Computed values

compound  space group  case  functional  remark  result  expt.
SnGeBi4Te8  Cm, No. 8  2D sheet, 1 layer  PBEsol+D3(BJ)  doubtful  electron affinity 4.81 eV  -
B2 RuTi  -  -  BLYP  -  calculated band gap 0.00 eV  band gap 0 eV (B2, a metal, no gap)
CuPt-ordered In0.5Ga0.5Sb  -  neutral Ga-on-Sb antisite (next to 1 Ga and 3 In), 28-atom cell  DFT-PBEsol  doubtful  net spin moment of the cell 0.158 μB; largest spin moment on one atom 0.032 μB  -
CaNi2Si (10-10) surface  P63/mmc, No. 194  10.3 Å film  DFT-PBE  doubtful: it includes the strain energy of another functional's geometry  surface energy 1.61 J/m²  -
delta-titanium dihydride (111) surface  -  23.0 Å film  DFT-r2SCAN  -  work function 4.07 eV  -
MoPt2-type VPt2 (001) surface  Immm, No. 71  16.8 Å film  DFT-PBEsol  -  work function 5.30 eV  -
Pb2SeS  -  sheet  DFT-PBE  -  ionization energy 4.48 eV  -
MgBiSbO6  P42nm, No. 102  -  DFT-PBEsol  -  formation energy -1.56 eV per atom  -